DFT results

With MS2, we obtain for CaRuCdH6 (space group Cm) (remark: doubtful: it includes the strain energy of another functional's geometry) a formation energy of -0.3 eV per atom.